First-principles data

Task: estimate the r2SCAN+rVV10 result for AuSb2 (Pnnm).
Answer: L* (CIELAB colour) 84, CIE a* 0.00, CIE 1976 b* coordinate 0.00 and CIELAB chroma C* 0.00

Q: What does r²SCAN give for Ba3Al2HfO8 (P-3m1)?
A: The mean atomic volume is 15.2 Å3/atom.

Task: estimate the r2SCAN+U result for Li2UCl5 (Pmmn).
Answer: U spin moment magnitude (with SOC) 2.62 Bohr magnetons

Q: What does r2SCAN+U give for NiP2O7 (C2)?
A: The electron mass in a direction 8° away from the perpendicular to the b–c plane is 15 m₀ and the me* at 8° from c is 43 m₀.

Task: estimate the r²SCAN result for Au2AgSn (Fm-3m).
Answer: electronic DOS at the Fermi energy 0.22 per eV per atom

Task: estimate the r2SCAN+rVV10 result for C8H7NS (P21).
Answer: hole effective mass at 23° from the normal to the bc plane 3.1 m₀, hole eff. mass (b direction) 7.5 m₀ and hole mass 10° off [10−1] 9.5 m₀

Task: estimate the r²SCAN result for Ba2Mn3Bi2O2 (I4/mmm).
Answer: mean atoms-in-molecules (AIM) basin volume for Ba 25.0 Å^3, mean atoms-in-molecules (AIM) basin volume for Mn 15.5 Å^3, mean atoms-in-molecules (AIM) basin volume for Bi 39.4 Å^3 and mean atoms-in-molecules (AIM) basin volume for O 15.0 Å^3

Q: What does r²SCAN give for hexagonal Mn3Ge?
A: The (ρλ)_max (worst transport axis) is 17.2 ×10⁻¹⁶ Ω m² and the spin polarization P of the electric current is -27 %.

Q: What does r²SCAN give for BiAlF6 (R-3)?
A: The C11 is 47.0 GPa, the C12 is -11.3 GPa, the C13 is 19.0 GPa, the C33 is 71.4 GPa, the C44 is 44.9 GPa and the C14 is -20.7 GPa.

Task: estimate the r²SCAN result for Sc4IrAu2 (R-3m).
Answer: hyperbolic bandwidth 0.00 eV and absorptive part ε2 of the interband dielectric function averaged from 800 to 2500 nm 35

Q: What does r²SCAN give for Ac2AuAs2O (C2/m)?
A: The hull distance is 0.0 meV atom⁻¹, the atomisation energy per atom is 5.08 eV per atom, the mass per unit volume is 9.27 g/cm3 and the DFT+SOC formation energy is -1.903 eV per atom.

Q: What does r2SCAN + spin-orbit coupling give for K2NaTlAs2 (Ibam)?
A: The energy separation of the spin-split valence bands is 0.00 meV, the coefficient α of the SOC-induced valence-band spin splitting is 0.00 eV Å, the energy separation of the spin-split conduction bands is 0.00 meV and the spin-splitting coefficient αCB is 0.00 eV Å.